r²SCAN+rVV10 run on Ru(0001)-p(2×2)-O (θ = 1/4, hcp sites), surface Ru atom (bonded to H and 9 Ru; 1.2 Å below the adsorbate-free surface's top heavy atom) beside the adsorbed product of the step H2O → OH* + H* (H2O dissociates at a bond to H), coverage 0.99 per nm² (remark: the product may have lower forms) finished: ruthenium–hydrogen bond length = 1.87 Å, length of the shortest ruthenium–ruthenium bond = 2.56 Å, d_max(Ru–Ru) = 2.75 Å